| Crystal | Method | Remark | Result |
|---|---|---|---|
| amorphous Ge27Sb13Se40S20 | r2SCAN with HSE06's shift | a learned potential made the glass; this method failed a lab check: Tauc gap, between like materials | calculated optical band gap Eg from the Tauc plot 1.58 eV |
| amorphous Al52Mg25P23 oxide | r2SCAN with HSE06's shift | a learned potential made the glass | calculated optical band gap Eg from the Tauc plot 5.85 eV; n(633 nm) 1.612 |
| glassy Al-Si-Hf-O-N (cation ratio Al:Si:Hf = 42:38:20, N/(N+O) = 0.15) | r2SCAN with HSE06's shift | a learned potential made the glass | calculated optical band gap Eg from the Tauc plot 5.08 eV; n(633 nm) 1.778 |
| glassy Ge–Te–Se (27 at.% Ge, 40 at.% Te and 33 at.% Se) | r2SCAN with HSE06's shift | a learned potential made the glass; this method failed a lab check: Tauc gap, between like materials | calculated optical band gap Eg from the Tauc plot 0.910 eV |
| glassy Ge–Te–S (16 at.% Ge, 50 at.% Te and 34 at.% S) | r2SCAN with HSE06's shift | a learned potential made the glass; this method failed a lab check: Tauc gap, between like materials | calculated optical band gap Eg from the Tauc plot 0.837 eV |
| glassy Si-B-O-N (cation ratio Si:B = 52:48, N/(N+O) = 0.52) | r2SCAN with HSE06's shift | a learned potential made the glass | calculated optical band gap Eg from the Tauc plot 4.98 eV; n(633 nm) 1.721 |
| amorphous Ge37As28Sb5Te30 | r2SCAN with HSE06's shift | a learned potential made the glass; this method failed a lab check: Tauc gap, between like materials | calculated optical band gap Eg from the Tauc plot 0.447 eV |
| glassy Hf₀.₇₄Sc₀.₂₆Ox | r2SCAN with HSE06's shift | a learned potential made the glass | calculated optical band gap Eg from the Tauc plot 5.48 eV; n(633 nm) 2.087 |